Simulation summary

At the TASK on r2SCAN geometries level, Nb:MgZnO2 (Pmc2₁) at [Nb] = 6.6×10²⁰ cm⁻³, i.e. 3.12% of the Zn sites (long-range-ordered alloy, regularly spaced neutral dopants, constrained to the pristine r2SCAN cell, no SO coupling) (remark: the same calculation in HSE06 missed its lab check) shows a calculated doping-induced change in the separation of the host-like conduction and valence band edges of -0.042 eV.